Calculated properties

Crystal, Symmetry, Method, Net magnetic moment [μB per atom]
Cr3BO6, No. 62, r2SCAN+U, 0.00
Mn2VS6, No. 12, r2SCAN+rVV10, 0.00